1. cubic HfCo2Ga (Fm-3m), neutral cobalt-on-hafnium antisite, supercell size: 32 atoms: r2SCAN meta-GGA mean outward displacement of first-shell atoms from the defect site -0.126 Å, maximum displacement of a host atom from its unrelaxed position 0.126 Å
2. rhombohedral Sc2Co3Pt (R-3m), neutral platinum-on-cobalt antisite, supercell size: 24 atoms: DFT (PBEsol) mean outward displacement of first-shell atoms from the defect site 0.046 Å, maximum displacement of a host atom from its unrelaxed position 0.107 Å
3. CrPt9Cu2 (P4/mmm), neutral Pt vacancy (site 3 of 4), 48-atom cell: DFT (PBEsol) mean outward displacement of first-shell atoms from the defect site -0.047 Å, maximum displacement of a host atom from its unrelaxed position 0.052 Å
4. monoclinic In3Al2AsSb4 (C2), neutral indium vacancy (next to 4 Sb), supercell size: 30 atoms: r2SCAN meta-GGA mean outward displacement of first-shell atoms from the defect site -0.370 Å, maximum displacement of a host atom from its unrelaxed position 0.470 Å
5. tetragonal TiNi2Cu (P4/mmm), neutral copper-on-nickel antisite, supercell size: 32 atoms: r2SCAN meta-GGA mean outward displacement of first-shell atoms from the defect site 0.019 Å, maximum displacement of a host atom from its unrelaxed position 0.037 Å
6. tetragonal Ba2Pd4AuGe3 (P-4m2), neutral palladium-on-germanium antisite (4-fold site), supercell size: 30 atoms: r2SCAN meta-GGA mean outward displacement of first-shell atoms from the defect site 0.225 Å, maximum displacement of a host atom from its unrelaxed position 0.292 Å
7. delafossite RhPdO2, neutral rhodium-on-palladium antisite, supercell size: 28 atoms: r2SCAN meta-GGA mean outward displacement of first-shell atoms from the defect site 0.000 Å, maximum displacement of a host atom from its unrelaxed position 0.054 Å
8. hexagonal Hf5Ga3 (P6_3/mcm), neutral hafnium vacancy (8-fold site), supercell size: 32 atoms: r2SCAN meta-GGA mean outward displacement of first-shell atoms from the defect site -0.066 Å, maximum displacement of a host atom from its unrelaxed position 0.163 Å
9. tetragonal V4Cr3Ga (P4/mmm), neutral chromium-on-gallium antisite, supercell size: 32 atoms: r2SCAN meta-GGA mean outward displacement of first-shell atoms from the defect site -0.068 Å, maximum displacement of a host atom from its unrelaxed position 0.070 Å
10. cubic Ta15Ru (Pm-3m), neutral tantalum vacancy (site 4 of 4), supercell size: 32 atoms: r2SCAN meta-GGA (remark: doubtful: the result may have an error that comes from the set-up or the analysis) mean outward displacement of first-shell atoms from the defect site -0.044 Å
11. monoclinic LiSc2RuO6 (P2_1/c), neutral ruthenium vacancy, supercell size: 40 atoms: r2SCAN meta-GGA (remark: not the ground state) mean outward displacement of first-shell atoms from the defect site 0.156 Å, maximum displacement of a host atom from its unrelaxed position 0.984 Å
12. Ti5Co6Cu (C2/m), neutral Co vacancy (13-fold site), 24-atom cell: r2SCAN meta-GGA mean outward displacement of first-shell atoms from the defect site -0.022 Å, maximum displacement of a host atom from its unrelaxed position 0.209 Å